hexagonal Ge2Hf (#191) | vdW-DF3-opt2 | density of states within about 0.2 eV of the Fermi energy 0.536 states/eV per atom | average Fermi velocity 6.782 10⁵ m/s | ΔE (vs. Cmcm phase) 545.4 meV/atom
rhombohedral C4OV4W (#166) | DFT-HSE06 | density of states within about 0.2 eV of the Fermi energy 0.449 states/eV per atom
orthorhombic PtSn4 (#68), +0.5% uniaxial strain along [100] | MS-PBEl | density of states within about 0.2 eV of the Fermi energy 0.310 states/eV per atom
tetragonal HfPdSc2 (#123) | DFT (LDA) | density of states within about 0.2 eV of the Fermi energy 1.097 states/eV per atom | average Fermi velocity 3.007 10⁵ m/s
hexagonal GeRu (#194), started as NiAs type | DFT-PBEsol | density of states within about 0.2 eV of the Fermi energy 0.580 states/eV per atom | ΔE (vs. P213 phase) 179.9 meV/atom
monoclinic ordered PbCdS0.5Te1.5 (#12) | SOGGA | density of states within about 0.2 eV of the Fermi energy 0.089 states/eV per atom
orthorhombic Ni3Ti (#59) | r²SCAN+rVV10 | density of states within about 0.2 eV of the Fermi energy 0.467 states/eV per atom
monoclinic BiNb2S6 (#12) | HSE12s | density of states within about 0.2 eV of the Fermi energy 0.097 states/eV per atom